Cr2RuIr5 in Amm2 | r2SCAN meta-GGA | mean Bader charge on chromium atoms 1.07 e | mean Bader charge on ruthenium atoms 0.06 e | mean Bader charge on iridium atoms -0.44 e
Ti2MoSn in No. 63 | r2SCAN meta-GGA | mean Bader charge on titanium atoms 1.10 e | mean Bader charge on molybdenum atoms -0.98 e | mean Bader charge on tin atoms -1.23 e